DFT results

Crystal	Method	Remark	Result
isolated Mo adatom on one Rh layer pseudomorphic with Ru(0001)	PBEsol	not checked against measurements; the added element's arrangement is assumed	adatom migration barrier for hopping in the most favorable direction 0.532 eV
single Cu adatom on Cu(110) with the in-plane lattice expanded by 3% in both directions	RPBE	not checked against measurements	adatom migration barrier for hopping in the most favorable direction 0.232 eV; E_a for hopping along the second-fastest diffusion direction 1.011 eV; activation barrier for atomic exchange between the adatom and the surface layer 0.337 eV
single Co adatom on Mo(110) with both in-plane lattice constants reduced by 1.5%	r2SCAN+rVV10	not checked against measurements; functionals disagree on its spin	adatom migration barrier for hopping in the most favorable direction 0.371 eV
single nickel atom on the (110) face of tantalum	r2SCAN+rVV10	this method missed its lab check on barriers	adatom migration barrier for hopping in the most favorable direction 0.494 eV
a single Cu adatom on W(110) with Pb in a quarter of its top layer	RPBE	not checked against measurements; the added element's arrangement is assumed	adatom migration barrier for hopping in the most favorable direction 0.714 eV
single Cu adatom on Ir(111) with both in-plane lattice constants reduced by 3%	RPBE	not checked against measurements	adatom migration barrier for hopping in the most favorable direction 0.124 eV
Co adatom on a pseudomorphic monolayer of Ni on Co(0001)	r2SCAN+rVV10	not checked against measurements; the added element's arrangement is assumed	adatom migration barrier for hopping in the most favorable direction 0.047 eV
Pd adatom on Pd(100)	r2SCAN+rVV10	this method missed its lab check on barriers; the slab's magnetism may be an artefact	adatom migration barrier for hopping in the most favorable direction 0.818 eV; activation barrier for atomic exchange between the adatom and the surface layer 1.001 eV